Simulation summary

In2GaAsSb2 (space group Imm2, #44), (010) surface plane, 6.7 Å thick layer
functional: HSE06
ionization potential: 4.96 eV

CoNiSi2 (space group Pmm2, #25), (110) surface plane, 8.7 Å thick layer
functional: LDA
electronic density of states near the Fermi level (within about 0.2 eV): 0.583 states/eV per atom
max. atomic spin moment m_s: 0.000 μ_B

HfTiN2 (space group P4/mmm), neutral Hf-on-Ti antisite, under +2% of biaxial strain in the (001) plane, 32-atom cell
functional: PBEsol
average nearest-neighbor outward relaxation at the defect site: 0.016 Å
largest displacement magnitude among host-lattice atoms: 0.067 Å

rhombohedral bismuth (space group R-3m, #166), (11-20) surface plane, 13.8 Å thick layer
functional: PBE+D4
calculated band gap E_g: 0.00 eV
observed: bulk Bi (R-3m): smallest direct gap = 0.01 eV (0 K, L-point gap of a semimetal, indirect band overlap)

Al2CTe (space group R3m, #160), (11-20) surface plane, 3.6 Å thick layer
functional: WC
remark: doubtful: it includes the strain energy of another functional's geometry
surface energy σ: 0.61 J/m²

hcp elemental silver (space group P63/mmc, #194), (0001) surface plane, 9.6 Å thick layer
functional: PBE
surface energy σ: 0.71 J/m²
observed: Ag (Fm-3m): mean surface energy = 1.13 J/m² (solid-vapor interface)

ordered Sn0.25Si0.75O2 (space group C2, #5)
functional: PBEsol
isotropic shear modulus μ (Hill approximation): 23.11 GPa
Hill-averaged Young's modulus: 41.34 GPa

fcc gold
functional: r2SCAN
electronic density of states near the Fermi level (within about 0.4 eV): 0.289 states/eV per atom
isotropic shear modulus μ (Hill approximation): 18.70 GPa
Hill-averaged Young's modulus: 53.94 GPa
elastic constant C11: 170.0 GPa
elastic constant C12: 147.7 GPa
elastic constant C44: 26.50 GPa
observed: shear modulus = 27 GPa (approximate value), Young's modulus = 77 GPa (298 K, commercial purity), C11 = 186 GPa (single crystal, 298 K, adiabatic), C12 = 157 GPa (single crystal, 298 K, adiabatic), C44 = 42 GPa (fcc, 298 K)